First-principles data

Compound  Symmetry  Case  Functional  Result
CsKO(001) surface  No. 12  20.3 Å thin film  r2SCAN  ionization energy 1.8 eV
Ag3SbTe4  No. 12  -  r2SCAN  a 11.77 Å; b-axis lattice constant 8.428 Å; length of lattice vector c 4.335 Å